Computed values

compound & space group & system & measured & theory & ΔHf [eV per atom] \\
\hline
LiFeInWO6 & P1, No. 1 & - & - & r²SCAN+U & -2.02 \\
SrTe3O8 & P42/m & - & - & DFT (r2SCAN) & -1.56 \\
fluorite-type copper dialuminide & Fm-3m, No. 225 & - & CuAl2 (θ, I4/mcm): formation enthalpy = -40.2 kJ/mol & r²SCAN+rVV10 & -0.20 \\
Li3Pd2Tl4 & P-3m1, No. 164 & - & - & DFT (r2SCAN) & -0.28 \\
MnNiAl4 & I41/amd, No. 141 & - & - & DFT (r2SCAN) & -0.30 \\
CsLu4Ga3Hf2O15 & P3 & - & - & r²SCANh & -3.16 \\
FeNi8 & C2/m, No. 12 & - & - & DFT (r2SCAN) & -0.05 \\
CaAl3 & P63/mmc, No. 194 & - & - & DFT (r2SCAN) & -0.26 \\
half-Heusler LuPtSb & F-43m & - & - & r²SCAN+rVV10 & -1.30 \\
Mg4CdS5 & I-4m2, No. 119 & - & - & DFT (r2SCAN) & -1.48 \\
tantalum triselenide & P21/m, No. 11 & spin-restricted & - & optB86b-vdW & -0.64 \\
potassium cuprate(III) & Cmcm, No. 63 & - & - & r²SCAN+U & -1.14 \\
LiSi3As3 & Cmc21, No. 36 & - & - & r²SCAN+rVV10 & -0.22 \\
Nb3Mo4 & R-3m & - & - & DFT (r2SCAN) & -0.13 \\
Ni2TeS3 & P21, No. 4 & - & - & r²SCAN+rVV10 & -0.32 \\
bismuth oxide & P-421c, No. 114 & - & Bi2O3 (P21/c): formation enthalpy = -138 kcal/mol (298 K) & DFT (r2SCAN) & -1.27 \\
CuBe & R-3m, No. 166 & - & - & DFT (r2SCAN) & -0.07 \\
Na2TiOS2 & P21/c, No. 14 & - & - & r²SCAN+rVV10 & -1.94 \\
TiPt6Sn & I4/mmm, No. 139 & - & - & DFT (r2SCAN) & -0.64 \\
Sc15Ru20In4Ga & P1, No. 1 & - & - & DFT (r2SCAN) & -0.49 \\
SbOSe & C2/m, No. 12 & - & - & r²SCAN+rVV10 & -0.74 \\
Li3Zr3TiNi4In3Pb & Cm, No. 8 & - & - & hybrid DFT (HSE06) & -0.42 \\
Sr15LaBi12Br4 & Im-3m, No. 229 & - & - & r²SCAN+rVV10 & -1.25 \\
CaV2O4 & P-1, No. 2 & - & - & r²SCAN+U & -2.78 \\
Ca2TaNbO4F2 & Pm, No. 6 & - & - & DFT (r2SCAN) & -3.30 \\
Cu2SiTe3 & Pnnm & - & - & hybrid DFT (HSE06) & -0.16 \\
LuAu3In2 & P-3m1, No. 164 & - & - & DFT (r2SCAN) & -0.51 \\
Pt4Cu3Ge & Im-3m, No. 229 & - & - & DFT (r2SCAN) & -0.22 \\
PbSn3O8 & P2, No. 3 & - & - & r²SCAN+rVV10 & -1.70 \\
CdSnIrO6 & P312 & - & - & DFT (r2SCAN) & -1.17 \\
Ti2NbO6 & I41/amd, No. 141 & - & - & DFT (r2SCAN) & -3.13 \\
Sr2NiIr2 & Immm & - & - & DFT (r2SCAN) & -0.26 \\